Calculated properties

LiLaBi₂ (P4/nmm), r2SCAN structure / HSE06 + Boltzmann transport with a constant mean free path (remark: not checked against measurements; without dispersion, so weakly bound layers or chains may lie too far apart) / orbital contribution to the transverse MR ratio (3-axis avg., B·λ = 100 T·nm): 4.7 % / orbital contribution to the transverse MR ratio (3-axis avg., B·λ = 1000 T·nm): 93 % / three-axis-averaged longitudinal orbital magnetoresistance at Bλ = 100 T·nm: 3.1 % / three-axis-averaged longitudinal orbital magnetoresistance at Bλ = 1000 T·nm: 38 %
Ti2CS (P63/mmc), r2SCAN structure / r2SCAN + Boltzmann transport with a constant mean free path (remark: not checked against measurements) / orbital contribution to the transverse MR ratio (3-axis avg., B·λ = 100 T·nm): 4.7 % / orbital contribution to the transverse MR ratio (3-axis avg., B·λ = 1000 T·nm): 110 % / three-axis-averaged longitudinal orbital magnetoresistance at Bλ = 100 T·nm: 2.5 % / three-axis-averaged longitudinal orbital magnetoresistance at Bλ = 1000 T·nm: 34 %
KHg (P1̄), r2SCAN structure, axes a < b < c / HSE06 + Boltzmann transport with a constant mean free path (remark: not checked against measurements) / orbital contribution to the transverse MR ratio (3-axis avg., B·λ = 100 T·nm): 3.3 % / orbital contribution to the transverse MR ratio (3-axis avg., B·λ = 1000 T·nm): 59 % / three-axis-averaged longitudinal orbital magnetoresistance at Bλ = 100 T·nm: 1.7 % / three-axis-averaged longitudinal orbital magnetoresistance at Bλ = 1000 T·nm: 25 %
Zr5Pt3 (P63/mcm), r2SCAN structure / PBEsol + Boltzmann transport with a constant mean free path (remark: not checked against measurements) / orbital contribution to the transverse MR ratio (3-axis avg., B·λ = 100 T·nm): 5.1 % / orbital contribution to the transverse MR ratio (3-axis avg., B·λ = 1000 T·nm): 85 % / three-axis-averaged longitudinal orbital magnetoresistance at Bλ = 100 T·nm: 2.5 % / three-axis-averaged longitudinal orbital magnetoresistance at Bλ = 1000 T·nm: 28 %
khatyrkite (CuAl₂), r2SCAN structure / HSE06 + Boltzmann transport with a constant mean free path (remark: not checked against measurements) / orbital contribution to the transverse MR ratio (3-axis avg., B·λ = 100 T·nm): 2.4 % / orbital contribution to the transverse MR ratio (3-axis avg., B·λ = 1000 T·nm): 52 % / three-axis-averaged longitudinal orbital magnetoresistance at Bλ = 100 T·nm: 1.9 % / three-axis-averaged longitudinal orbital magnetoresistance at Bλ = 1000 T·nm: 31 %
C15 YIr2 (Fd-3m), r2SCAN structure / r2SCAN+SOC + Boltzmann transport with a constant mean free path (remark: not checked against measurements) / orbital contribution to the transverse MR ratio (3-axis avg., B·λ = 100 T·nm): 2.3 % / orbital contribution to the transverse MR ratio (3-axis avg., B·λ = 1000 T·nm): 62 % / three-axis-averaged longitudinal orbital magnetoresistance at Bλ = 100 T·nm: 0.65 % / three-axis-averaged longitudinal orbital magnetoresistance at Bλ = 1000 T·nm: 11 %
BaAu2In2 (Pnma), r2SCAN structure, axes b < a < c / HSE06 + Boltzmann transport with a constant mean free path (remark: not checked against measurements) / orbital contribution to the transverse MR ratio (3-axis avg., B·λ = 100 T·nm): 5.1 % / orbital contribution to the transverse MR ratio (3-axis avg., B·λ = 1000 T·nm): 95 % / three-axis-averaged longitudinal orbital magnetoresistance at Bλ = 100 T·nm: 2.5 % / three-axis-averaged longitudinal orbital magnetoresistance at Bλ = 1000 T·nm: 35 %
LuPtAl (Pnma), r2SCAN structure, axes b < a < c / LAK + Boltzmann transport with a constant mean free path (remark: not checked against measurements) / orbital contribution to the transverse MR ratio (3-axis avg., B·λ = 100 T·nm): 1.9 % / orbital contribution to the transverse MR ratio (3-axis avg., B·λ = 1000 T·nm): 41 % / three-axis-averaged longitudinal orbital magnetoresistance at Bλ = 100 T·nm: 0.60 % / three-axis-averaged longitudinal orbital magnetoresistance at Bλ = 1000 T·nm: 9.5 %
AuTe₂Cl (Cmcm), r2SCAN structure, axes a < c < b / r2SCAN + Boltzmann transport with a constant mean free path (remark: not checked against measurements; without dispersion, so weakly bound layers or chains may lie too far apart; its Fermi surface is small, so slight doping could change this greatly) / orbital contribution to the transverse MR ratio (3-axis avg., B·λ = 100 T·nm): 3.3 % / orbital contribution to the transverse MR ratio (3-axis avg., B·λ = 1000 T·nm): 190 % / three-axis-averaged longitudinal orbital magnetoresistance at Bλ = 100 T·nm: 2.1 % / three-axis-averaged longitudinal orbital magnetoresistance at Bλ = 1000 T·nm: 58 %
LiCu2Ge (Fm-3m), r2SCAN structure / r2SCAN+SOC + Boltzmann transport with a constant mean free path (remark: not checked against measurements) / orbital contribution to the transverse MR ratio (3-axis avg., B·λ = 100 T·nm): 0.69 % / orbital contribution to the transverse MR ratio (3-axis avg., B·λ = 1000 T·nm): 20 % / three-axis-averaged longitudinal orbital magnetoresistance at Bλ = 100 T·nm: 0.50 % / three-axis-averaged longitudinal orbital magnetoresistance at Bλ = 1000 T·nm: 15 %
tetragonal ZrH₂, r2SCAN structure / LAK + Boltzmann transport with a constant mean free path (remark: not checked against measurements) / orbital contribution to the transverse MR ratio (3-axis avg., B·λ = 100 T·nm): 1.6 % / orbital contribution to the transverse MR ratio (3-axis avg., B·λ = 1000 T·nm): 71 % / three-axis-averaged longitudinal orbital magnetoresistance at Bλ = 100 T·nm: 0.85 % / three-axis-averaged longitudinal orbital magnetoresistance at Bλ = 1000 T·nm: 25 %
ZrTe₃ (P2₁/m), r2SCAN structure, axes b < a < c / HSE06 + Boltzmann transport with a constant mean free path (remark: not checked against measurements; without dispersion, so weakly bound layers or chains may lie too far apart) / orbital contribution to the transverse MR ratio (3-axis avg., B·λ = 100 T·nm): 2.9 % / orbital contribution to the transverse MR ratio (3-axis avg., B·λ = 1000 T·nm): 61 % / three-axis-averaged longitudinal orbital magnetoresistance at Bλ = 100 T·nm: 1.3 % / three-axis-averaged longitudinal orbital magnetoresistance at Bλ = 1000 T·nm: 16 %